Relaxed structures from a DFT study of anatase TiO2 with 3 Sb for Ti and 1 Li for Ti in 16 formula units; lowest arrangement found, stress-free

They can include metastable forms, forms that only their symmetry keeps from distorting, and reference structures, such as a clean host or a free molecule. Many lattices were held, and may come from another functional. Learned potentials proposed many of the starting structures, and made any amorphous part.

A crystal, started in the anatase structure (1 Li, 32 O, 3 Sb and 12 Ti atoms), loosely relaxed in PBEsol with the lattice free:
48
Lattice="7.6499 -0.0002 0.0139 -0.0001 7.6077 -0.0034 0.0173 -0.0042 9.6518" pbc="T T T"
Sb 0.008 3.822 -0.001
Ti 3.684 3.827 0.006
Ti 3.812 7.584 0.017
O 0.014 1.872 0.431
O 3.799 1.895 0.437
O 3.835 5.726 0.433
O 7.626 5.754 0.441
O 0.006 0.006 2
O 3.883 0.004 2.002
O 3.889 3.811 2.031
O 7.643 3.809 2.013
Ti 3.871 1.923 2.337
Ti 7.635 1.834 2.424
Ti 3.839 5.717 2.422
Ti 0.094 5.749 2.502
O 1.937 1.877 2.83
O 5.76 1.885 2.84
O 1.94 5.743 2.758
O 5.755 5.73 2.845
O 3.886 1.886 4.388
O 7.632 1.905 4.393
O 0.012 5.707 4.39
O 3.852 5.725 4.397
Ti 5.721 5.743 4.749
Ti 5.733 1.83 4.809
Sb 1.941 1.908 4.851
Ti 1.944 5.639 4.904
O 1.942 3.827 5.019
O 1.917 7.585 5.157
O 5.742 3.805 5.271
O 5.76 7.603 5.254
O 1.944 5.793 6.735
O 1.943 1.806 6.793
O 5.75 1.859 6.811
O 5.751 5.747 6.819
Li 1.975 3.821 7.187
Ti 1.944 7.578 7.238
Sb 5.723 3.808 7.272
Ti 5.719 7.587 7.319
O 7.647 3.811 7.689
O 3.856 7.583 7.687
O 7.66 7.581 7.7
O 3.856 3.812 7.754
O 5.749 0.026 9.249
O 5.733 3.78 9.329
O 1.936 7.602 9.251
O 1.94 3.825 9.457
Ti 0.049 7.584 9.58

A crystal, started in the anatase structure (LiTi12Sb3O32), loosely relaxed in PBEsol with the lattice free:
{"group": "Pm", "cell": {"a": 7.651, "b": 7.603, "c": 9.643, "beta": 90.33}, "sites": [["Li", "1a", 0.7439, 0, 0.4956], ["O", "1a", 0.003, 0, 0.5468], ["O", "1a", 0.2508, 0, 0.2937], ["O", "1a", 0.2536, 0, 0.7167], ["O", "1a", 0.4929, 0, 0.9617], ["O", "1a", 0.4972, 0, 0.5539], ["O", "1a", 0.7479, 0, 0.2722], ["O", "1a", 0.7496, 0, 0.7319], ["O", "1a", 0.9995, 0, 0.9601], ["O", "1b", 0.0043, 0.5, 0.5463], ["O", "1b", 0.2491, 0.5, 0.292], ["O", "1b", 0.251, 0.5, 0.7055], ["O", "1b", 0.4946, 0.5, 0.5453], ["O", "1b", 0.4953, 0.5, 0.9576], ["O", "1b", 0.7498, 0.5, 0.2828], ["O", "1b", 0.7502, 0.5, 0.703], ["O", "1b", 0.9966, 0.5, 0.9573], ["O", "2c", 0.0026, 0.2549, 0.7964], ["O", "2c", 0.2481, 0.2542, 0.0424], ["O", "2c", 0.2498, 0.2547, 0.4533], ["O", "2c", 0.4969, 0.2496, 0.2051], ["O", "2c", 0.5006, 0.2519, 0.7958], ["O", "2c", 0.7466, 0.2544, 0.0385], ["O", "2c", 0.7483, 0.2512, 0.4492], ["O", "2c", 0.9998, 0.2481, 0.205], ["Sb", "1a", 0.0004, 0, 0.7517], ["Sb", "1a", 0.2532, 0, 0.5025], ["Sb", "1b", 0.7486, 0.5, 0.4922], ["Ti", "1a", 0.519, 0, 0.7507], ["Ti", "1b", 0.0062, 0.5, 0.7518], ["Ti", "1b", 0.2518, 0.5, 0.5], ["Ti", "1b", 0.4991, 0.5, 0.7567], ["Ti", "2c", 0.2538, 0.2547, 0.241], ["Ti", "2c", 0.497, 0.2477, 0.9991], ["Ti", "2c", 0.7468, 0.2385, 0.2518], ["Ti", "2c", 0.9891, 0.2552, 0.0094]]}

A crystal, started in the anatase structure (LiTi12Sb3O32), loosely relaxed in PBEsol with the lattice free:
{"group": "Pm", "cell": {"a": 7.611, "b": 7.634, "c": 9.684, "beta": 90.02}, "sites": [["Li", "1a", 0.2475, 0, 0.5011], ["O", "1a", 0.2438, 0, 0.7142], ["O", "1a", 0.2467, 0, 0.2729], ["O", "1a", 0.5074, 0, 0.0486], ["O", "1a", 0.5121, 0, 0.4569], ["O", "1a", 0.7513, 0, 0.708], ["O", "1a", 0.7528, 0, 0.2879], ["O", "1a", 0.9893, 0, 0.4505], ["O", "1a", 0.9927, 0, 0.0403], ["O", "1b", 0.2493, 0.5, 0.2939], ["O", "1b", 0.2552, 0.5, 0.7157], ["O", "1b", 0.5028, 0.5, 0.0455], ["O", "1b", 0.5035, 0.5, 0.4552], ["O", "1b", 0.7448, 0.5, 0.707], ["O", "1b", 0.7508, 0.5, 0.2938], ["O", "1b", 0.9967, 0.5, 0.4559], ["O", "1b", 0.9975, 0.5, 0.0475], ["O", "2c", 0.2483, 0.2653, 0.551], ["O", "2c", 0.2497, 0.2501, 0.9589], ["O", "2c", 0.4996, 0.2557, 0.2074], ["O", "2c", 0.5048, 0.2459, 0.7986], ["O", "2c", 0.7499, 0.254, 0.9587], ["O", "2c", 0.7541, 0.2524, 0.547], ["O", "2c", 0.9937, 0.2543, 0.7981], ["O", "2c", 0.9996, 0.2511, 0.2084], ["Sb", "1a", 0.4987, 0, 0.2566], ["Sb", "2c", 0.2482, 0.2458, 0.752], ["Ti", "1a", 0.0092, 0, 0.2615], ["Ti", "1a", 0.7548, 0, 0.5019], ["Ti", "1b", 0.2481, 0.5, 0.4968], ["Ti", "1b", 0.5009, 0.5, 0.2591], ["Ti", "1b", 0.7545, 0.5, 0.5011], ["Ti", "1b", 0.9992, 0.5, 0.2501], ["Ti", "2c", 0.51, 0.2562, 0.003], ["Ti", "2c", 0.7525, 0.2499, 0.7453], ["Ti", "2c", 0.9943, 0.2465, 0.0113]]}

A crystal, started in the anatase structure (1 Li, 32 O, 3 Sb and 12 Ti atoms), loosely relaxed in PBEsol with the lattice free:
48
Lattice="7.6607 0 0.0119 0.0001 7.6076 0.002 0.0148 0.0025 9.6399" pbc="T T T"
Ti 3.914 3.849 0.042
Ti 0.035 0.043 0.139
O 0.017 1.879 0.197
Ti 0.02 3.726 0.189
O 7.658 5.68 0.389
O 3.868 1.873 0.478
O 3.881 5.687 0.457
O 0.048 3.827 1.982
O 3.834 3.817 2.025
O 0.041 7.533 1.968
O 3.842 7.541 2.032
Li 0.05 1.871 2.349
Ti 0.013 5.701 2.329
Sb 3.828 1.868 2.476
Ti 3.839 5.703 2.524
O 1.947 1.872 2.934
O 5.747 1.886 2.896
O 1.931 5.684 2.858
O 5.769 5.674 2.868
O 0.015 5.691 4.438
O 3.848 5.695 4.417
O 3.823 1.866 4.523
O 0.025 1.87 4.657
Ti 1.783 1.818 4.81
Ti 1.882 5.735 4.783
Ti 5.807 5.693 4.795
Sb 5.767 1.872 4.874
O 1.932 3.797 5.282
O 5.747 3.817 5.298
O 5.752 7.541 5.294
O 1.92 7.558 5.291
O 1.993 5.709 6.842
O 1.999 1.844 6.868
O 5.772 1.872 6.87
O 5.781 5.684 6.852
Sb 1.961 3.779 7.267
Ti 5.853 3.847 7.318
Ti 1.926 7.575 7.328
Ti 5.856 7.533 7.359
O 0.024 3.811 7.622
O 0.047 7.547 7.624
O 3.903 3.788 7.706
O 3.878 7.562 7.708
O 1.979 3.803 9.254
O 5.775 3.794 9.254
O 1.964 7.568 9.258
O 5.785 7.579 9.266
Ti 3.874 7.546 9.598

A crystal, started in the anatase structure (1 Li, 32 O, 3 Sb and 12 Ti atoms), loosely relaxed in PBEsol with the lattice free:
48
Lattice="7.6158 0.0003 -0.0029 0.0003 7.6214 0.006 -0.0035 0.0074 9.7083" pbc="T T T"
Sb 7.605 7.61 0.043
Ti 7.606 3.892 0.08
Ti 3.806 7.591 0.083
O 7.587 5.691 0.207
O 0.012 1.926 0.353
O 3.779 1.909 0.431
O 3.807 5.707 0.423
O 0.006 3.725 1.92
O 3.818 0.009 1.981
O 0.005 0.09 1.978
O 3.816 3.795 1.992
Ti 0.04 1.942 2.386
Ti 3.771 1.942 2.364
Ti 3.816 5.702 2.437
Li 7.613 5.698 2.429
O 1.926 1.931 2.895
O 5.69 1.929 2.883
O 1.99 5.695 2.893
O 5.628 5.691 2.924
O 0.025 1.909 4.429
O 3.78 1.869 4.429
O 3.827 5.744 4.506
Ti 5.787 5.689 4.733
O 7.595 5.695 4.651
Sb 1.897 5.702 4.843
Ti 1.91 1.923 4.867
Sb 5.709 1.911 4.876
O 1.884 0.032 5.323
O 1.927 3.764 5.322
O 5.674 3.829 5.318
O 5.718 7.595 5.321
O 1.916 1.898 6.867
O 5.681 1.899 6.862
O 1.923 5.71 6.868
O 5.674 5.706 6.934
Ti 1.944 0.034 7.298
Ti 5.652 7.52 7.289
Ti 1.848 3.78 7.379
Ti 5.7 3.851 7.362
O 7.609 0.013 7.733
O 3.797 3.791 7.74
O 7.608 3.779 7.668
O 3.793 7.618 7.728
O 5.655 0.032 9.279
O 1.903 3.824 9.292
O 5.691 3.791 9.294
O 1.937 7.619 9.29
Ti 3.806 3.824 9.699

A crystal, started in the anatase structure (LiTi12Sb3O32), relaxed in PBEsol with the lattice free:
{"group": "C2", "cell": {"a": 10.774, "b": 10.773, "c": 9.688, "beta": 90.02}, "sites": [["Li", "2b", 0, 0.0001, 0.5], ["O", "4c", 0.0006, 0.9983, 0.2715], ["O", "4c", 0.0009, 0.7476, 0.794], ["O", "4c", 0.0027, 0.2523, 0.2048], ["O", "4c", 0.003, 0.4977, 0.7052], ["O", "4c", 0.1221, 0.6267, 0.5442], ["O", "4c", 0.1232, 0.3759, 0.0448], ["O", "4c", 0.1254, 0.6214, 0.9544], ["O", "4c", 0.1258, 0.3792, 0.4556], ["O", "4c", 0.127, 0.1268, 0.9547], ["O", "4c", 0.129, 0.874, 0.0394], ["O", "4c", 0.1294, 0.8699, 0.4504], ["O", "4c", 0.1318, 0.1308, 0.5461], ["O", "4c", 0.2451, 0.4984, 0.2047], ["O", "4c", 0.2483, 0.2494, 0.2945], ["O", "4c", 0.2495, 0.7536, 0.2862], ["O", "4c", 0.25, 0.002, 0.2047], ["Sb", "2a", 0, 0.7492, 0], ["Sb", "4c", 0.1256, 0.1243, 0.7468], ["Ti", "2a", 0, 0.2565, 0], ["Ti", "2b", 0, 0.5014, 0.5], ["Ti", "4c", 0.121, 0.8816, 0.2635], ["Ti", "4c", 0.1246, 0.3759, 0.2563], ["Ti", "4c", 0.1285, 0.6231, 0.743], ["Ti", "4c", 0.2487, 0.495, 0.9957], ["Ti", "4c", 0.2489, 0.7522, 0.4999]]}

A crystal, started in the anatase structure (LiTi12Sb3O32), relaxed in r2SCAN+rVV10 with the lattice free:
{"group": "C2", "cell": {"a": 10.772, "b": 10.771, "c": 9.637, "beta": 90.01}, "sites": [["Li", "2b", 0, 0.0005, 0.5], ["O", "4c", 0.0001, 0.9985, 0.2709], ["O", "4c", 0.0004, 0.7475, 0.7939], ["O", "4c", 0.0023, 0.2517, 0.2062], ["O", "4c", 0.0028, 0.4979, 0.7063], ["O", "4c", 0.1224, 0.6264, 0.5438], ["O", "4c", 0.1233, 0.3758, 0.0442], ["O", "4c", 0.1252, 0.622, 0.9562], ["O", "4c", 0.1256, 0.3788, 0.4562], ["O", "4c", 0.1268, 0.1269, 0.9548], ["O", "4c", 0.1283, 0.874, 0.0373], ["O", "4c", 0.1291, 0.8704, 0.4516], ["O", "4c", 0.1313, 0.1305, 0.5453], ["O", "4c", 0.2456, 0.4992, 0.2065], ["O", "4c", 0.2487, 0.2497, 0.2935], ["O", "4c", 0.2499, 0.0018, 0.2051], ["O", "4c", 0.25, 0.2531, 0.715], ["Sb", "2a", 0, 0.7494, 0], ["Sb", "4c", 0.1252, 0.1242, 0.7462], ["Ti", "2a", 0, 0.2557, 0], ["Ti", "2b", 0, 0.5011, 0.5], ["Ti", "4c", 0.1207, 0.8815, 0.2642], ["Ti", "4c", 0.1248, 0.376, 0.2555], ["Ti", "4c", 0.1283, 0.6231, 0.7436], ["Ti", "4c", 0.2491, 0.752, 0.5], ["Ti", "4c", 0.2492, 0.4952, 0.9958]]}

A crystal, started in the anatase structure (LiTi12Sb3O32), relaxed in LDA with the lattice free:
{"group": "C2", "cell": {"a": 10.69, "b": 10.689, "c": 9.592, "beta": 90.0}, "sites": [["Li", "2a", 0, 0.5001, 0], ["O", "4c", 0.0003, 0.5021, 0.2282], ["O", "4c", 0.0006, 0.7527, 0.7068], ["O", "4c", 0.0027, 0.2481, 0.2947], ["O", "4c", 0.0034, 0.0027, 0.7942], ["O", "4c", 0.1218, 0.873, 0.9563], ["O", "4c", 0.1233, 0.124, 0.4553], ["O", "4c", 0.1254, 0.8787, 0.5454], ["O", "4c", 0.1261, 0.1205, 0.0441], ["O", "4c", 0.127, 0.3732, 0.545], ["O", "4c", 0.1288, 0.6295, 0.0478], ["O", "4c", 0.129, 0.6261, 0.4604], ["O", "4c", 0.1316, 0.3695, 0.9557], ["O", "4c", 0.2449, 0.0011, 0.295], ["O", "4c", 0.2482, 0.2505, 0.2065], ["O", "4c", 0.2497, 0.4981, 0.2946], ["O", "4c", 0.2497, 0.7461, 0.2132], ["Sb", "2b", 0, 0.7506, 0.5], ["Sb", "4c", 0.1255, 0.3758, 0.7542], ["Ti", "2a", 0, 0.9988, 0], ["Ti", "2b", 0, 0.2441, 0.5], ["Ti", "4c", 0.1212, 0.6188, 0.2358], ["Ti", "4c", 0.1245, 0.1241, 0.2444], ["Ti", "4c", 0.1283, 0.8772, 0.7571], ["Ti", "4c", 0.2488, 0.7474, 0.9989], ["Ti", "4c", 0.2489, 0.0046, 0.5046]]}
